{"compound": "a free-standing (100) film of 6 cation layers cut from polar orthorhombic (Pca21) Hf0.5Zr0.5O2", "system": "polar axis c, Hf and Zr in alternate planes, 1×2 cell, bare, doped with 1 Ba for Hf and 1 O vacancy per 51 Å² cell, dopants in the second cation layer at the face with the lower vacuum level before doping", "method": "LDA on r²SCAN+rVV10 geometries", "remark": "the same calculation in r2SCAN+rVV10 missed its lab check; includes a lasting rearrangement of the host", "segregation energy from the film's middle (negative if favorable) [eV per Ba]": -0.922}